Computed values

According to rSCAN, TiSiC₂ in R3m (R3m-type order, 38% pairs of dissimilar atoms) has a calculated band gap of 1.3 eV.
At the LDA level, C₂₂H₁₄N₂ in P2₁/c (under 4.5 GPa) shows a calculated band gap of 1.8 eV.